{"formula": "a-SiO2 functionalized with OH at 4.1 groups/nm²", "case": "O atom (in ClHHfO; bonded to H and Hf) of the adsorbed product of the step (O)2HfCl2* + H2O → (O)2HfCl(OH)* + HCl (earlier: HfCl4 binds at O-H and loses Cl as HCl, then the grafted group loses Cl as HCl to another O-H), coverage = 0.69/nm2", "xc": "r2SCAN ΔSCF on r2SCAN+rVV10 geometries", "remark": "not checked against measurements; one small patch, and a learned potential made the glass; the surface is metastable, as it has a lower form; the product may have lower forms", "O 1s binding energy shift relative to O bonded to 2 H in gas-phase H2O [eV]": -1.98, "initial-state term of ΔE_B(O 1s) relative to O attached to 2 H in H2O gas [eV]": 0.49, "electronic relaxation part of the oxygen 1s XPS shift, referenced to O attached to 2 H in H2O vapour [eV]": -2.47}
{"formula": "germanium (100) surface, initially bare with p(2×2) buckled dimers, with 7.8 × 10¹⁴ F atoms/cm² adsorbed", "case": "reaction HF(g) → F(surface) + 1/2 H2(g), cell area 1.28 nm²", "xc": "r2SCAN+rVV10", "remark": "this method missed its lab check on metals; a rebuilt layer, which a real surface needn't reach", "mean reaction energy between zero coverage and this coverage [eV]": -0.88}
{"formula": "gas-phase reaction Nb(N(CH3)2)5 → Nb(CH3NCH2)(N(CH3)2)3 + HN(CH3)2", "xc": "PBE0-D3(BJ)", "ν_imag of the transition state (magnitude) [cm-1]": 1400, "C-H separation at the saddle point for the dissociating bond [Å]": 1.399, "Nb-N separation at the saddle point for the dissociating bond [Å]": 2.301, "TS N···H distance (bond formation) [Å]": 1.396}
{"formula": "gas-phase reaction Te(NHtBu)2 → Te(NHtBu) + NHtBu", "xc": "a collision-limit estimate on ωB97M-V//PBE0-D3(BJ)", "remark": "not checked against measurements", "maximum possible log10 k∞ at 200 °C, k∞ in s⁻¹": -1.7, "maximum possible log10 k∞ at 300 °C, k∞ in s⁻¹": 2.3, "maximum possible log10 k∞ at 400 °C, k∞ in s⁻¹": 5.1}
{"formula": "dicobalt hexacarbonyl tert-butylacetylene adsorbed on Si(110), with one H on each top Si atom", "case": "intact molecule, surface coverage 0.60 nm^-2", "xc": "r2SCAN+rVV10", "shortest nonbonded H···H distance between adsorbate and surface [Å]": 2.20}
{"formula": "melt-quenched amorphous InGaZnO4 (quench rate 3 K/ps)", "case": "Ga atom (bonded to 4 O at 1.83 to 1.86 Å), defect-free, melt-quenched sample 1", "xc": "HSE06 on r2SCAN geometries", "remark": "such values missed their lab check; a learned potential made the glass", "⁷¹Ga quadrupole coupling constant (C_Q) [MHz]": -17.8}
{"formula": "bond scission of adsorbed RuH(PF2)2 that gives Ru(PF2)2* and H* on ruthenium (0001)", "xc": "RPBE//rev-vdW-DF2", "remark": "this method puts whole depositions too far uphill", "energy of reaction with all species adsorbed separately [eV]": -0.20}
{"formula": "gaseous Ta(O)Me2", "case": "name: dimethyloxotantalum", "xc": "ωB97M-V//ωB97X-D3(BJ)", "weight of Ta-centered 5d orbitals in the vertical-ionization hole orbital [%]": 66, "weight of Ta-centered 6s orbitals in the vertical-ionization hole orbital [%]": 24, "fraction of the vertically ionized orbital outside the occupied free-atom shells [%]": 5, "r_rms (ionized orbital, vertical ionization) [Å]": 1.5}
{"formula": "gas-phase conversion of (C5H5)Ni(allyl) to (C5H5)NiH by Si2H6 with release of CH2CHCH2SiH2SiH3", "xc": "ωB97X-D3(BJ)", "length of the reacting Ni–C bond in the first reactant [Å]": 1.94, "Mayer bond order (MBO) of the reactive Ni–C bond in the first reactant": 1.96, "Hirshfeld atomic charge on nickel in reactant 1 [e]": 0.10, "d(Si–H) of the reacting bond in the second reactant [Å]": 1.49, "Mayer bond order (MBO) of the reactive Si–H bond in the second reactant": 0.95, "Hirshfeld atomic charge of Si at the reaction center in reactant 2 [e]": 0.2}
{"formula": "coincidence interface of Al-terminated θ-CuAl2(001) with Ti(0001)", "case": "surface cell ratio 3:15, misorientation 15°, Ti strain ε1 = 0.1%, ε2 = -3.6%", "xc": "r2SCAN+rVV10", "remark": "the same calculation in r2SCAN missed its lab check; an idealized interface; the partner is strained, as a thick film wouldn't be; the partner has distorted; the interface was relaxed in a higher electronic state; its electronic or magnetic state is unsure", "work of separation with each face keeping its interfacial atoms [J m-2]": 3.67}
{"formula": "gas-phase reaction BiH2(NHMe) → BiH + MeNH2", "xc": "transition-state theory on ωB97M-V//PBE0-D3(BJ)", "remark": "not checked against measurements; the products need a change of spin", "common logarithm of the unimolecular rate coefficient in the high-pressure limit (s⁻¹), 200 °C": -3.7, "common logarithm of the unimolecular rate coefficient in the high-pressure limit (s⁻¹), 300 °C": -0.7, "common logarithm of the unimolecular rate coefficient in the high-pressure limit (s⁻¹), 400 °C": 1.4}
{"formula": "gas-phase electron-impact dissociative ionization Ir(SiH3) + e⁻ → SiH3⁺ + Ir + 2e⁻", "xc": "r2SCAN-D4//ωB97X-D3(BJ)", "remark": "not checked against measurements", "0 K thermochemical threshold energy [eV]": 11.48}
{"formula": "Li9Al4", "sg": "#12", "case": "r²SCAN geometry, b < c < a setting", "xc": "LAK + Boltzmann transport with a constant relaxation time", "remark": "the same calculation in r2SCAN missed its lab check on Hall coefficients for a constant mean free path; a component's sign depends on the scattering that is assumed", "ordinary ⟨R_H⟩ (295 K, B → 0, orientation average) [×10⁻¹⁰ m³/C]": -0.323}
{"formula": "the gas-phase reaction SiH3(NMe2) + H2O → SiH3(OH) + HNMe2", "xc": "PBE0-D3(BJ)", "remark": "not checked against measurements", "reaction enthalpy at 298 K [kJ mol⁻¹]": -31.1, "reaction entropy at a temperature of 298 K and a pressure of 1 bar [J/(mol K)]": 14}
{"formula": "W(110) covered by one pseudomorphic Au monolayer", "xc": "r2SCAN+rVV10", "remark": "the added element's arrangement is assumed", "d-band centroid of outermost-layer Au measured from the Fermi level [eV]": -4.29}
{"formula": "amorphous phase of In-Ga-Zn-O with 1:3:2 cation stoichiometry", "case": "Ga atom (with a share of the trapped electrons; neighbours O at 1.83, 1.90 and 1.99 Å; nearest metal In at 2.57 Å; 2.92 Å from the defect) at interstitial H (charge -1; as a hydroxyl; nearest metals Zn at 2.4 Å, Zn at 2.5 Å, Zn at 2.8 Å, In at 2.9 Å and Ga at 2.9 Å)", "xc": "LAK on r2SCAN geometries", "remark": "such values missed their lab check; a learned potential made the glass; metals trap two of the electrons, and in HSE06 such forms are almost never as stable as charge +1; the sign means little, as η is near 1", "⁷¹Ga quadrupole coupling constant (C_Q) [MHz]": -24.4, "η (EFG)": 0.97}
{"formula": "Cu(100) (clean surface)", "case": "ordered monolayer of the amine C4H11N (R-NH2 → RNH2*, R = butyl), areal density 4.51 nm⁻², 2-molecule supercell", "xc": "optB88-vdW on rev-vdW-DF2 geometries", "remark": "this kind of calculation missed its lab check; such changes were mostly too negative; noisy by about 0.05 eV; not every molecule is bonded to the surface", "work function shift relative to the uncoated surface [eV]": -1.76}
{"formula": "monoclinic HfO2", "sg": "#14", "case": "Re_Hf defect, global-minimum configuration found for each charge state", "xc": "DD-r2SCAN", "remark": "the supercell may bias an open shell's anisotropy; not checked against measurements", "strain derivative of the defect formation energy, dE_f/dε, for biaxial tension in the (001) plane, q = -1, E_F at the VBM [meV/%]": 3, "first derivative of the defect formation energy with respect to tensile strain, [100] uniaxial stress, q = -1, Fermi level pinned at the top of the valence band [meV/%]": -72}
{"formula": "gas-phase silyl group transfer between AlH(CH3)2 and Si2Cl6 producing Al(SiCl3)(CH3)2 and SiHCl3", "xc": "PBE0-D3(BJ)//ωB97X-D3(BJ)", "remark": "not checked against measurements", "enthalpy of reaction at 298 K [kJ mol⁻¹]": -17.7}
{"formula": "gaseous Ir(thd)", "case": "name: (2,2,6,6-tetramethyl-3,5-heptanedionato)iridium", "xc": "r2SCAN-D4//ωB97X-D3(BJ)", "remark": "not checked against measurements; a ground state's spin is unsure; lacks the spin-orbit correction", "vertical photodetachment energy of the anion [eV]": 1.32}
{"formula": "gas-phase dissociative ionization e⁻ + Ge(SiMe3)Cl3 → Ge(SiMe3)Cl2⁺ + Cl + 2 e⁻", "xc": "r2SCAN-D4//ωB97X-D3(BJ)", "remark": "not checked against measurements", "0 K thermochemical threshold energy [eV]": 10.85}
{"formula": "amorphous MoO3 with an OH density of 4.1 nm⁻², as a model of native Mo oxide", "case": "reaction O-H* + MoO2Cl2 → O-MoO2Cl* + HCl, supercell area 1.46 nm², p_gas = 10 Pa", "xc": "transition-state theory on ωB97M-V//r2SCAN+rVV10", "remark": "r2SCAN+rVV10 missed its lab check on sticking probabilities; an upper limit; from a constrained structure, not a true saddle; one patch of a glass that a learned potential made; with estimated vibrations", "Arrhenius activation energy at 250 °C, relative to the adsorbed state [eV]": 1.01, "log10 of the surface reaction rate constant relative to the adsorbed state, k in s⁻¹, T = 250 °C": 3.4, "log10 of the reaction probability at 250 °C": -8.6}
{"formula": "the gas-phase ion-pair formation e⁻ + WOCl4(AsH3) → WCl4(AsH3)⁺ + O⁻ + e⁻", "xc": "B2GP-PLYP-D3(BJ)//ωB97X-D3(BJ)", "remark": "not checked against measurements", "0 K thermochemical threshold energy [eV]": 12.33}
{"formula": "[Ni(NH3)6]²⁺ complex in water", "case": "six-coordinate octahedral, total spin 1", "xc": "ωB97M-V/SMD//B3LYP-D4 with no outer waters", "highest occupied molecular orbital (HOMO) energy [eV]": -9.170, "LUMO energy level (E_LUMO, potentially a diffuse state) [eV]": 0.787, "implicit-solvent free energy of solvation [kJ mol⁻¹]": -781.8, "magnitude of the dipole moment with the center of mass as origin [D]": 0.04}